Q: What does PET-MAD-S 1.6+D3(BJ) (machine-learned potential) give for Li2CaMgBr6 in R3?
A: The shear modulus (Hill average) is 15.97 GPa, the Young's modulus (Hill average) is 39.62 GPa, the elastic constant C11 is 45.26 GPa, the elastic constant C12 is 15.85 GPa, the elastic constant C13 is 13.55 GPa and the elastic constant C33 is 53.00 GPa.

Q: What does GGA-PBEsol give for ordered CaAuAs0.5P0.5 in C2/m?
A: The shear modulus (Hill average) is 37.40 GPa, the Young's modulus (Hill average) is 95.95 GPa, the highest zone-centre vibration of the computed cell is 308.5 cm⁻¹, the energy of mixing from CaAuAs and CaAuP in the P63mc structure is 0.430 meV/atom, the Poisson's ratio (Hill average) is 0.283 and the longitudinal speed of sound in a polycrystal is 4.020 km/s.

Q: What does SevenNet-0 (machine-learned potential) give for Lu2Mn3Fe in R-3m?
A: The shear modulus (Hill average) is 18.22 GPa, the Young's modulus (Hill average) is 51.56 GPa, the elastic constant C11 is 117.1 GPa, the elastic constant C12 is 85.11 GPa, the elastic constant C13 is 91.12 GPa and the elastic constant C33 is 148.1 GPa.

Q: What does GGA-PBEsol give for ordered KTa0.75Nb0.25O3 in Im-3m?
A: The shear modulus (Hill average) is 126.5 GPa, the Young's modulus (Hill average) is 313.3 GPa, the elastic constant C11 is 444.3 GPa, the elastic constant C12 is 77.55 GPa and the elastic constant C44 is 98.26 GPa.

Q: What does GGA-PBEsol give for ZnSnO3 in C2/m?
A: The shear modulus (Hill average) is 47.19 GPa, the Young's modulus (Hill average) is 126.2 GPa, the Poisson's ratio (Hill average) is 0.337, the longitudinal speed of sound in a polycrystal is 5.520 km/s and the transverse speed of sound in a polycrystal is 2.735 km/s.

Task: estimate the GGA-PBEsol result for Hg3STe2 in Cmc21.
Answer: shear modulus (Hill average) 14.03 GPa, Young's modulus (Hill average) 38.24 GPa, highest zone-centre vibration of the computed cell 253.8 cm⁻¹, Poisson's ratio (Hill average) 0.363, longitudinal speed of sound in a polycrystal 2.874 km/s and transverse speed of sound in a polycrystal 1.332 km/s

Task: estimate the GGA-PBEsol result for ordered In0.5Ga0.25Al0.25Sb0.5As0.25P0.25 in Cm.
Answer: shear modulus (Hill average) 29.84 GPa, Young's modulus (Hill average) 76.12 GPa, highest zone-centre vibration of the computed cell 347.2 cm⁻¹, energy of mixing from In2GaAlAs3P and In2GaAlSb3P in the Cm structure -0.148 meV/atom, Poisson's ratio (Hill average) 0.276 and Vickers hardness (empirical estimate) 4.506 GPa

Q: What does r²SCAN give for alpha-MgH2 in P42/mnm?
A: The shear modulus (Hill average) is 38.48 GPa, the Young's modulus (Hill average) is 93.31 GPa, the elastic constant C11 is 78.07 GPa, the elastic constant C12 is 39.15 GPa and the elastic constant C13 is 29.88 GPa.